crystal; space group; system; functional; remark; result
SiC; F-43m; (100) cleavage, cut between atomic planes 1.09 Å apart, with Si outermost on one side and C on the other; DFT-r2SCAN; -; "normal traction T_n at rigid opening δ = 1.05 Å 65.7 GPa; normal traction T_n at rigid opening δ = 1.4 Å 35.5 GPa; normal traction T_n at rigid opening δ = 1.9 Å 9.43 GPa; normal traction T_n at rigid opening δ = 2.6 Å 2.77 GPa; normal traction T_n at rigid opening δ = 3.6 Å 0.56 GPa"
Mo; Im-3m; decohesion at a (100) layer of interstitial boron atoms, 2.52 B per nm² or 1 per 4 primitive cells of the plane, neutral cell, cut between atomic planes 1.58 Å apart; DFT-r2SCAN; r2SCAN probably overstates the clean faces' magnetism; "normal traction T_n at rigid opening δ = 0.25 Å 30.7 GPa; normal traction T_n at rigid opening δ = 0.45 Å 38.9 GPa; normal traction T_n at rigid opening δ = 0.59 Å 40.2 GPa; normal traction T_n at rigid opening δ = 0.65 Å 40.1 GPa; normal traction T_n at rigid opening δ = 0.9 Å 36.5 GPa; normal traction T_n at rigid opening δ = 1.4 Å 25.6 GPa"
Cu; Fm-3m; decohesion at a (100) layer of interstitial hydrogen atoms, 3.92 H per nm² or 1 per 4 primitive cells of the plane, neutral cell, cut between atomic planes 1.79 Å apart; DFT-r2SCAN; -; normal traction T_n at rigid opening δ = 2.2 Å 4.42 GPa
Rh; Fm-3m; brittle cleavage along a (111) sheet of Ti solutes occupying Rh lattice sites, 4.0 Ti per nm² or 1 per 4 primitive cells of the plane, neutral cell, cut between atomic planes 2.19 Å apart; DFT-r2SCAN; r2SCAN probably overstates the clean faces' magnetism; "normal traction T_n at rigid opening δ = 0.25 Å 29.3 GPa; normal traction T_n at rigid opening δ = 0.45 Å 35.1 GPa; normal traction T_n at rigid opening δ = 0.49 Å 35.2 GPa; normal traction T_n at rigid opening δ = 0.65 Å 33.7 GPa; normal traction T_n at rigid opening δ = 0.9 Å 28.3 GPa; normal traction T_n at rigid opening δ = 1.4 Å 16.5 GPa"
bismuth telluride Bi₂Te₃; R-3m; (0001) cleavage, tetradymite structure, cut between atomic planes 2.97 Å apart, with Te outermost on both sides; r2SCAN+rVV10; -; "normal traction T_n at rigid opening δ = 0.15 Å 0.46 GPa; normal traction T_n at rigid opening δ = 0.3 Å 0.80 GPa; normal traction T_n at rigid opening δ = 0.45 Å 1.01 GPa; normal traction T_n at rigid opening δ = 0.6 Å 1.13 GPa; normal traction T_n at rigid opening δ = 0.8 Å 1.20 GPa; normal traction T_n at rigid opening δ = 0.88 Å 1.21 GPa"
titanium nitride TiN; Fm-3m; brittle cleavage along a (100) sheet of Ru solutes occupying Ti lattice sites, 2.79 Ru per nm² or 1 per 4 primitive cells of the plane, neutral cell, cut between atomic planes 2.12 Å apart, with Ti and N outermost on both sides; DFT-r2SCAN; -; normal traction T_n at rigid opening δ = 2.2 Å 2.50 GPa
titanium aluminum nitride Ti₂AlN; P6₃/mmc; (10-10) cleavage, MAX-phase structure, a corrugated cut whose sides interlock by 0.86 Å, with Al outermost on both sides; DFT-r2SCAN; this cut was chosen for its relaxed work, and a flat one may break fewer bonds; "normal traction T_n at rigid opening δ = 1.05 Å 19.2 GPa; normal traction T_n at rigid opening δ = 1.4 Å 11.2 GPa; normal traction T_n at rigid opening δ = 1.9 Å 5.57 GPa; normal traction T_n at rigid opening δ = 2.6 Å 2.90 GPa; normal traction T_n at rigid opening δ = 3.6 Å 1.26 GPa"
molybdenum carbide Mo₂C; Pbcn; (100) cleavage, ζ-Fe2N-type structure, axes a < c < b, a cut that shares one atomic plane's atoms between the two sides, with C outermost on both sides; DFT-r2SCAN; this cut was chosen for its relaxed work, and a flat one may break fewer bonds; "normal traction T_n at rigid opening δ = 0.15 Å 24.6 GPa; normal traction T_n at rigid opening δ = 0.3 Å 39.5 GPa; normal traction T_n at rigid opening δ = 0.45 Å 47.1 GPa; normal traction T_n at rigid opening δ = 0.6 Å 49.5 GPa; normal traction T_n at rigid opening δ = 0.8 Å 47.3 GPa; normal traction T_n at rigid opening δ = 1.05 Å 40.2 GPa"